According to r²SCAN, TaRhIr2 (P4/mmm, No. 123) has a density of states within about 0.2 eV of the Fermi level of 0.355 states/eV per atom, a mean Fermi velocity of 6.390 10⁵ m/s, a shear modulus (Hill average) of 202.7 GPa, a Young's modulus (Hill average) of 504.6 GPa, an elastic constant C11 of 536.1 GPa and an elastic constant C12 of 213.5 GPa.
According to GFN1-xTB (tight binding), In5NP4 (R3m, No. 160) (+1.5% strain applied along the [0001] axis) has a volume of 25.0 Å³ per atom.